DFT results

| formula | symmetry | functional | result |
|---|---|---|---|
| INaO₆Pd | P-31c, No. 163 | r2SCAN meta-GGA | electron eff. mass (ab plane) 3.5 m₀; conduction-band effective mass along c 35 m₀ |
| Li₃O₆Rh₂Sc | C2/m, No. 12 | r2SCAN meta-GGA | electron effective mass along the b axis 1.3 m₀; out-of-plane (⊥ ab) electron effective mass m* 1.8 m₀; electron effective mass m_e* along the a direction 3.6 m₀ |
| NiV2O6 | P-1 | r2SCAN+U | m_e* at 3° from c 2.2 m₀; effective electron mass at 2° to the a direction 5.3 m₀; m_e* at 2° from the (010) plane normal 20 m₀ |
| CoCs₂O₄Zn | Fddd, No. 70 | r2SCAN+U | conduction-band effective mass along c 17 m₀; electron effective mass m_e* along the a direction 25 m₀ |
| AgCuF₂S₂Sr₂ | P-4m2, No. 115 | r2SCAN meta-GGA | electron eff. mass (ab plane) 0.35 m₀; conduction-band effective mass along c 0.52 m₀ |
| C10H20O7 | P-1 | r2SCAN+rVV10 | electron effective mass along a direction 6° from [1−10] 0.82 m₀; effective electron mass at 20° to the a direction 1.2 m₀; m_e* at 8° from c 2.9 m₀ |
| CaYCuTe2Se | Cmcm | r2SCAN+rVV10 | electron effective mass m_e* along the a direction 0.34 m₀; electron effective mass along the b axis 0.90 m₀; conduction-band effective mass along c 0.97 m₀ |
| RbAlP2S7 | C2 | r2SCAN+rVV10 | electron effective mass along a direction 11° from [101] 0.56 m₀; electron effective mass along the b axis 3.4 m₀; m_e* at 21° from c 3.9 m₀ |
| F₂KTl | P2₁/m, No. 11 | r2SCAN meta-GGA | electron effective mass along the b axis 0.32 m₀; conduction-band effective mass along c 0.42 m₀; electron effective mass m_e* along the a direction 4.6 m₀ |
| NaLi2AsF6 | R3 | r2SCAN meta-GGA | electron eff. mass (ab plane) 1.6 m₀; conduction-band effective mass along c 1.7 m₀ |
| C₁₂H₇FO₃ | P-1, No. 2 | r2SCAN+rVV10 | effective electron mass at 16° to the a direction 3.5 m₀; electron effective mass along a direction 25° from [110] 5.3 m₀; electron effective mass along a direction 6° from [111] 9.8 m₀ |
| CsO₇PaV₂ | P4/mmm, No. 123 | r2SCAN meta-GGA | electron eff. mass (ab plane) 4.6 m₀ |
| C₂₁H₃₀AgF₆Sb | R3, No. 146 | r2SCAN+rVV10 | electron eff. mass (ab plane) 3.4 m₀; conduction-band effective mass along c 3.8 m₀ |
| Ca₂CuF₆ | P4₂/mnm, No. 136 | r2SCAN meta-GGA | electron eff. mass (ab plane) 10 m₀ |
| RbPbInCl4 | I4mm | r2SCAN+rVV10 | electron eff. mass (ab plane) 0.75 m₀ |
| F₅MnSc | C2/c, No. 15 | r2SCAN+U | m_e* at 2° from c 2.4 m₀; electron effective mass along the b axis 5.5 m₀; effective electron mass at 2° to the a* axis 7.6 m₀ |
| Gd2Hf2O7 | C2/m | r2SCAN meta-GGA | conduction-band effective mass at 2° from the normal to the (001) plane 0.55 m₀; electron effective mass along the b axis 0.56 m₀; effective electron mass at 2° to the a direction 0.60 m₀ |
| Ba₂Cu₃HoO₆ | P4/mmm, No. 123 | r2SCAN meta-GGA | electron eff. mass (ab plane) 0.67 m₀; conduction-band effective mass along c 25 m₀ |
| Bi₁₁Co₂O₂₀ | P1, No. 1 | r2SCAN+U | effective mass of electrons at an angle of 16° to the crystallographic b axis 5.3 m₀; effective electron mass at 18° to the a* axis 8.0 m₀; electron effective mass along a direction 18° from [10−1] 12 m₀ |
| InO₈PaV₂ | I-4, No. 82 | r2SCAN meta-GGA | electron eff. mass (ab plane) 17 m₀; conduction-band effective mass along c 36 m₀ |
| AcCr₂NaO₈ | I-4m2, No. 119 | r2SCAN meta-GGA | electron eff. mass (ab plane) 1.5 m₀; conduction-band effective mass along c 1.6 m₀ |
| Cu₂O₈SmSr₂Ta | P4/mmm, No. 123 | r2SCAN meta-GGA | electron eff. mass (ab plane) 0.80 m₀; conduction-band effective mass along c 2.3 m₀ |
| Ca₂MgO₆Pu | P2₁/c, No. 14 | r2SCAN meta-GGA | effective electron mass at 10° to the a direction 9.8 m₀; conduction-band effective mass at 10° from the normal to the (001) plane 13 m₀; electron effective mass along the b axis 16 m₀ |
| CuGa₅Te₈ | C2, No. 5 | r2SCAN+rVV10 | m_e* at 19° from c 0.22 m₀; electron mass transverse to that direction 0.21 m₀ |